DFT results

Task: estimate the HSE06 result for the Fe interstitial in cubic diindium trioxide (charge state +2, 4 unpaired electrons) (remark: rough, as it relaxed to another structure than r2SCAN's; that move may be an artifact of one k-point).
Answer: Fe–O distance to the 3 nearest O neighbors 2.04 Å, d(Fe–O) for the 4th–6th nearest O atoms 2.42 Å and nearest-neighbor Fe–In distance 2.52 Å

Q: What does HSE06 give for Fe on the Ga site in α-gallium sesquioxide (R-3c, no. 167) (charge state 0, 5 unpaired spins)?
A: The Fe–O distance to the 3 nearest O neighbors is 1.94 Å, the Fe–O stretching force constant for the 3 nearest O neighbors is 6.4 eV/Å², the d(Fe–O) for the 4th–6th nearest O atoms is 2.10 Å and the Fe–O stretching force constant for the 4th to 6th nearest O atoms is 1.6 eV/Å².

Q: What does HSE06 give for interstitial Fe in rutile SnO2 (P42/mnm) (charge +3, 5 unpaired electrons)?
A: The Fe–O distance to the 2 nearest O neighbors is 1.89 Å, the Fe–O stretching force constant for the 2 nearest O neighbors is 11.8 eV/Å², the iron–oxygen separation for the 3rd to 6th closest neighbouring oxygen atoms is 2.09 Å and the radial force constant per pair for the 3rd to 6th shortest Fe–O distances is 1.6 eV/Å².

Q: What does r2SCAN give for Fe on Zn's site in ZnInGaO4 (R3m) (ordered model, charge +2, 4 unpaired electrons)?
A: The nearest-neighbor Fe–O distance is 1.80 Å, the radial force constant of the shortest Fe–O pair is 13.0 eV/Å², the interatomic distance r between Fe and its 2nd–4th closest O atoms is 1.89 Å, the Fe–O stretching force constant for the 2nd to 4th nearest O atoms is 7.5 eV/Å², the Fe–O distance (5th nearest O atom) is 2.07 Å and the bond-stretching force constant k between Fe and its 5th closest O atom is 1.8 eV/Å².

Q: What does r2SCAN give for Fe on the Al site in alpha-aluminum(III) oxide (R-3c, no. 167) (charge state 0, 5 unpaired spins)?
A: The Fe–O distance to the 3 nearest O neighbors is 1.91 Å, the Fe–O stretching force constant for the 3 nearest O neighbors is 9.2 eV/Å², the d(Fe–O) for the 4th–6th nearest O atoms is 2.08 Å and the Fe–O stretching force constant for the 4th to 6th nearest O atoms is 2.5 eV/Å².

Q: What does PBEsol give for the Fe interstitial in magnesium monoxide (Fm-3m, no. 225) (charge state +2, 4 unpaired electrons)?
A: The Fe–O distance to the 2 nearest O neighbors is 1.78 Å, the Fe–O stretching force constant for the 2 nearest O neighbors is 19.8 eV/Å², the iron–oxygen separation for the 3rd to 4th closest neighbouring oxygen atoms is 2.04 Å, the radial force constant per pair for the 3rd to 4th shortest Fe–O distances is 5.7 eV/Å², the Fe–Mg distance to the 2 nearest Mg neighbors is 2.19 Å and the Fe–Mg stretching force constant for the 2 nearest Mg neighbors is 11.8 eV/Å².